{"compound": "NaInSe2", "space_group": "R-3m", "method": "rev-vdW-DF2", "theoretical minimum direct band gap [eV]": 1.11}
{"compound": "orthorhombic PrScO₃", "system": "structure relaxed at the r²SCAN level", "method": "DD-RSH-CAM", "remark": "4f levels left out", "theoretical band gap [eV]": 7.38, "experiment": "band gap 4.74 eV"}